Simulation summary

In3B2SbAs4 (Imm2), -2.4% uniaxial strain along [100] by r2SCAN => density of states within about 0.2 eV of the Fermi level 0.122 states/eV per atom, uniaxial stress, positive in tension -1.531 GPa
Ti6Ge2Ta (P-62m) by HISS+SOC => density of states within about 0.2 eV of the Fermi level 0.507 states/eV per atom
Sr2Mo2CP2 (C2/m), -1% biaxial strain in the (100) plane by LDA => density of states within about 0.2 eV of the Fermi level 0.659 states/eV per atom
Zr$_{6}$GaP$_{2}$ (P$\bar{6}$2m), -1.5% (0001) biaxial strain by LDA+SOC => density of states within about 0.2 eV of the Fermi level 0.476 states/eV per atom, energy relative to the unstrained cell 7.065 meV/atom, mean in-plane stress, positive in tension -4.105 GPa
YTiF$_{6}$ (Fm$\bar{3}$m), (110)-plane biaxial strain: +1%, cell clamped out of plane by WC => density of states within about 0.2 eV of the Fermi level 0.857 states/eV per atom, spin polarisation near the Fermi level 100 %, largest spin moment on one atom 0.888 μB
ZrCoNiCu (Pmmm), constrained to the TiCoNiCu lattice by PBEsol+SOC => density of states within about 0.2 eV of the Fermi level 0.193 states/eV per atom, largest spin moment on one atom 0.000 μB
Ca$_{2}$MgNi$_{4}$Ga$_{3}$ (P$\bar{4}$m2), constrained to the Ca$_{2}$MgNi$_{4}$Al$_{3}$ lattice by r²SCAN-L => density of states within about 0.2 eV of the Fermi level 0.605 states/eV per atom
CuPdSn$_{2}$S$_{6}$ (Cm) by optB88-vdW (remark: doubtful: the run may have ended in a false, metastable or unconverged electronic or spin state) => density of states within about 0.2 eV of the Fermi level 0.386 states/eV per atom, largest spin moment on one atom 0.000 μB
W2PdPtNi2 (P4mm) by r2SCAN => density of states within about 0.2 eV of the Fermi level 0.808 states/eV per atom, shear modulus (Hill average) 93.39 GPa, Young's modulus (Hill average) 250.3 GPa, elastic constant C11 456.4 GPa, elastic constant C12 137.9 GPa, elastic constant C13 209.9 GPa
TiTe$_{2}$ (titanium ditelluride) (P6$_{3}$/mmc) by LDA => density of states within about 0.2 eV of the Fermi level 0.565 states/eV per atom, energy relative to the octahedral (1T) structure 131.9 meV/atom
Hf$_{6}$Bi$_{2}$As (P$\bar{6}$2m), constrained to the Hf$_{6}$Sb$_{2}$As lattice by PBEsol => density of states within about 0.2 eV of the Fermi level 0.685 states/eV per atom, shear modulus (Hill average) 52.70 GPa, Young's modulus (Hill average) 140.9 GPa, elastic constant C11 209.5 GPa, elastic constant C12 125.0 GPa, elastic constant C13 111.5 GPa
Ca$_{3}$Mg (Cmcm) by r²SCAN+rVV10 => density of states within about 0.2 eV of the Fermi level 1.072 states/eV per atom